At the HSE06 level, monoclinic C4H4BrCsN2O3(001) in P2_1/c (H-terminated, with O beneath, from the bulk band edges) shows an E_vac − E_VBM of 6.34 eV.
According to r2SCAN, monoclinic zinc diselenite(110) in C2/c (Se-terminated, with O beneath, from the bulk band edges) has an E_vac − E_VBM of 6.42 eV.
According to r²SCAN+U, the (110) surface of NaCrSi2O6 in C2/c (ending in O over CrO, from the bulk band edges) has an E_vac − E_VBM of 6.65 eV.
According to HSE06, monoclinic indium tantalate(11-1) (O-terminated, with O and O beneath, from the bulk band edges) has an E_vac − E_VBM of 8.51 eV.
At the r²SCAN+U level, a (110) slab of tetragonal Ba2MnTaO6 (barium manganese tantalum oxide) in I4/mmm (Ba2O2-terminated, with MnTaO4 beneath, from the bulk band edges) shows an E_vac − E_VBM of 2.66 eV.
According to r2SCAN, triclinic Zr3As4O20(010) in P-1 (O-terminated, with O and O beneath, from the bulk band edges) has an E_vac − E_VBM of 8.65 eV.
According to HSE06, monoclinic C32H28CaO14PbS4(010) in C2/m (terminated by 2 H, with C2S beneath, from the bulk band edges) has an E_vac − E_VBM of 5.82 eV.
According to HSE06, trigonal ordered AgGa0.5Al0.5O2(10-11) in P-3m1 (terminated by a half layer of Ga, with O beneath, from the bulk band edges) has an E_vac − E_VBM of 5.56 eV.
At the r2SCAN level, the (111) surface of Ca3SnS4 in P4/mmm (ending in half a plane of SnS over CaS, from the bulk band edges) shows an E_vac − E_VBM of 3.35 eV.
At the HSE06 level, tetragonal Cu2Bi2O2TeSe(100) in P4mm (BiCuOTe-terminated, with BiCuOSe beneath, from the bulk band edges) shows an E_vac − E_VBM of 4.28 eV.
At the r2SCAN level, the (011) surface of NaLuP2S6 in P-1 (ending in S over Na, from the bulk band edges) shows an E_vac − E_VBM of 6.12 eV.
According to HSE06, orthorhombic InP4N7(100) in Pmn2_1 (InN-terminated, with P beneath, from the bulk band edges) has an E_vac − E_VBM of 4.89 eV.
At the HSE06 level, a (100) slab of cubic MnV4Se8 (manganese vanadium selenide) in F-43m (terminated by 2 Se, with 2 Se and 2 V beneath, from the bulk band edges) shows an E_vac − E_VBM of 5.92 eV.
At the r²SCAN+rVV10 level, a (10-14) slab of rhombohedral TlTmS2 (thallium thulium sulfide) in R-3m (S-terminated, with TlTm beneath, from the bulk band edges) (remark: 4f levels left out) shows an E_vac − E_VBM of 4.36 eV.
According to HSE06, triclinic strontium germanate(010) in P-1 (terminated by 3 O, with 2 Sr beneath, from the bulk band edges) has an E_vac − E_VBM of 6.94 eV.
According to r²SCAN+U, the (11-1) surface of Cr(BF4)2 in C2/c (ending in F over B, from the bulk band edges) has an E_vac − E_VBM of 7.28 eV.
At the HSE06 level, the (001) surface of Hf7ZrO16 in P-1 (ending in 2 O over 2 Hf, 2 O, 2 O and HfZr, from the bulk band edges) shows an E_vac − E_VBM of 7.60 eV.
According to r2SCAN, the (101) surface of Sm(SeO3)Cl in Pnma (ending in O over Se, from the bulk band edges) (remark: 4f levels left out) has an E_vac − E_VBM of 7.85 eV.
At the r2SCAN level, the (001) surface of CsB5O8 in P21/c (ending in half a plane of O over 2 O, half a plane of B, B, half a plane of B, half a plane of O and O, from the bulk band edges) shows an E_vac − E_VBM of 8.81 eV.
At the HSE06 level, the (010) surface of Cs3AlTe3 in P21/c (ending in Cs over Te, from the bulk band edges) shows an E_vac − E_VBM of 4.37 eV.
At the r2SCAN level, cubic Mg3NF3(110) in Pm-3m (terminated by a half layer of Mg2F2, with MgNF beneath, from the bulk band edges) shows an E_vac − E_VBM of 3.77 eV.
According to r²SCAN+U, the (001) surface of SrCo(AsO4)(OH) in P212121 (ending in CoH over 3 O, from the bulk band edges) has an E_vac − E_VBM of 5.41 eV.
At the HSE06 level, tetragonal ordered CuIn0.5Ga0.5S2(102) in I-4 (S-terminated, with Cu2InGaS2 beneath, from the bulk band edges) shows an E_vac − E_VBM of 5.96 eV.
According to r²SCAN+rVV10, a (001) slab of tellurite (tellurium dioxide) (Te-terminated, with 2 O beneath, from the bulk band edges) has an E_vac − E_VBM of 5.35 eV.